DFT results

Within DFT-LDA, In4PAs3 [P3m1] is found to have a lowest optical phonon at the zone centre (negative if imaginary) of 35.89 cm⁻¹.
Ga4P2AsSb [Amm2, orthorhombic] (-3% strain applied along the [100] axis) was studied in GFN1-xTB (tight binding), where its volume equals 24.0 Å³ per atom.